Calculated properties

Calculations on a-Fe-B-C (15 at.% B and 8 at.% C, balance Fe) with DFT-r2SCAN (remark: a learned potential made the glass) yield a volumetric mass density of 7.297 g/cc, an average coordination number Z of 11.9, a mean nearest-neighbour bond distance of 2.458 Å and a formation energy relative to the pure elements of 0.0946 eV atom⁻¹. With r2SCAN+rVV10, we obtain for non-crystalline silicon aluminum boron oxide (Al/(Si+Al+B) = 0.23, B/(Si+Al+B) = 0.06) (remark: a learned potential made the glass) a volumetric mass density of 2.312 g/cc, an elastic modulus of 72.2 GPa, a mean cation coordination number of 4.00, a mean nearest-neighbour bond distance of 1.642 Å and a formation energy relative to the pure elements of -2.96 eV atom⁻¹. Calculations on amorphous Ta45Si35Mg20 oxynitride with 40% N with a learned potential yield a volumetric mass density of 5.600 g/cc, a number density of 74.45 atoms/nm³ and a mean cation coordination number of 4.756. Calculations on non-crystalline SiZrON (32.3 at.% Si, 6.2 at.% Zr, 30.8 at.% O and 30.8 at.% N) with r2SCAN+rVV10 (remark: a learned potential made the glass) yield a volumetric mass density of 3.261 g/cc, an elastic modulus of 155 GPa, a mean cation coordination number of 4.28, a mean nearest-neighbour bond distance of 1.788 Å and a formation energy relative to the pure elements of -2.02 eV atom⁻¹. With a learned potential, we obtain for non-crystalline SiAlON (22.7 at.% Si, 15.5 at.% Al, 48.2 at.% O and 13.6 at.% N) a volumetric mass density of 2.677 g/cc, a number density of 79.91 atoms/nm³ and a mean cation coordination number of 4.106. With r2SCAN+rVV10, we obtain for non-crystalline silicon boron oxide (Si₀.₈₁B₀.₁₉O₁.₉₀₅) (remark: a learned potential made the glass) a volumetric mass density of 2.074 g/cc, an elastic modulus of 54.6 GPa, a mean cation coordination number of 3.81, a mean nearest-neighbour bond distance of 1.583 Å and a formation energy relative to the pure elements of -2.89 eV atom⁻¹. Calculations on non-crystalline titanium barium oxide (Ti₀.₈₁Ba₀.₁₉O₁.₈₁) with r2SCAN+rVV10 (remark: a learned potential made the glass) yield a volumetric mass density of 4.273 g/cc, an elastic modulus of 95.9 GPa, a mean cation coordination number of 6.17, a mean nearest-neighbour bond distance of 2.182 Å and a formation energy relative to the pure elements of -3.36 eV atom⁻¹. Calculations on non-crystalline Ge-Te-In (36 at.% Te and 14 at.% In, balance Ge) with r2SCAN+rVV10 (remark: a learned potential made the glass) yield a volumetric mass density of 5.610 g/cc, an elastic modulus of 40.3 GPa, an average coordination number Z of 3.45, a mean nearest-neighbour bond distance of 2.679 Å and a formation energy relative to the pure elements of 0.000212 eV atom⁻¹. With r2SCAN+rVV10, we obtain for non-crystalline ITZO (In:Zn:Sn = 73:21:6) (remark: a learned potential made the glass) a volumetric mass density of 6.641 g/cc, an elastic modulus of 104 GPa, a mean cation coordination number of 5.32, a mean nearest-neighbour bond distance of 2.126 Å and a formation energy relative to the pure elements of -1.73 eV atom⁻¹. Calculations on non-crystalline Mo-B-N (24 at.% B and 5 at.% N, balance Mo) with DFT-r2SCAN (remark: a learned potential made the glass) yield a volumetric mass density of 9.056 g/cc, an average coordination number Z of 11.8, a mean nearest-neighbour bond distance of 2.673 Å and a formation energy relative to the pure elements of -0.0137 eV atom⁻¹. Calculations on amorphous Si67B19Al14 oxide with r2SCAN+rVV10 (remark: a learned potential made the glass) yield a volumetric mass density of 2.163 g/cc, an elastic modulus of 58.2 GPa, a mean cation coordination number of 3.80, a mean nearest-neighbour bond distance of 1.599 Å and a formation energy relative to the pure elements of -2.90 eV atom⁻¹. Calculations on non-crystalline Se-S-P (27 at.% S and 5 at.% P, balance Se) with r2SCAN+rVV10 (remark: a learned potential made the glass) yield a volumetric mass density of 3.504 g/cc, an elastic modulus of 10.9 GPa, an average coordination number Z of 2.04, a mean nearest-neighbour bond distance of 2.268 Å and a formation energy relative to the pure elements of 0.0777 eV atom⁻¹. Calculations on non-crystalline Se-As (11 at.% As, balance Se) with r2SCAN+rVV10 (remark: a learned potential made the glass) yield a volumetric mass density of 4.228 g/cc, an elastic modulus of 12.7 GPa, an average coordination number Z of 2.11, a mean nearest-neighbour bond distance of 2.377 Å and a formation energy relative to the pure elements of 0.0595 eV atom⁻¹. With r2SCAN+rVV10, we obtain for amorphous B43Al29Si28 oxide (remark: a learned potential made the glass) a volumetric mass density of 2.240 g/cc, an elastic modulus of 60.1 GPa, a mean cation coordination number of 3.66, a mean nearest-neighbour bond distance of 1.585 Å and a formation energy relative to the pure elements of -2.82 eV atom⁻¹. Calculations on non-crystalline zirconium titanium bismuth oxide (Ti/(Zr+Ti+Bi) = 0.36, Bi/(Zr+Ti+Bi) = 0.14) with r2SCAN+rVV10 (remark: a learned potential made the glass) yield a volumetric mass density of 5.548 g/cc, an elastic modulus of 118 GPa, a mean cation coordination number of 6.18, a mean nearest-neighbour bond distance of 2.107 Å and a formation energy relative to the pure elements of -3.26 eV atom⁻¹. Calculations on non-crystalline Sb-Se-As-Ge (35 at.% Se, 20 at.% As and 10 at.% Ge, balance Sb) with r2SCAN+rVV10 (remark: a learned potential made the glass) yield a volumetric mass density of 5.230 g/cc, an elastic modulus of 24.2 GPa, an average coordination number Z of 2.82, a mean nearest-neighbour bond distance of 2.618 Å and a formation energy relative to the pure elements of -0.0483 eV atom⁻¹.